DFT results

Formula, Case, Theory, Remark, Tantalum 4f7/2 electron binding energy below the Fermi level after calibration against a single experimental peak [eV]
clean (100) facet of the cubic polymorph of TaN (distorted structure), "surface Ta atom (bonded to 5 N, and to O and N of the adsorbate; 0.2 Å below the adsorbate-free surface's top heavy atom) beside intact adsorbed N2O, 0.65 nm⁻² coverage", PBEsol ΔSCF on r2SCAN+rVV10 geometries, "its lab check passed, but had no case like this; the thin slab distorts; the surface is metastable, as it has a lower form; the slab is probably too thin, so it may be 0.4 eV off; its calibration, in a metal, may not carry over; at best metastable, as a reacted form is lower", 24.42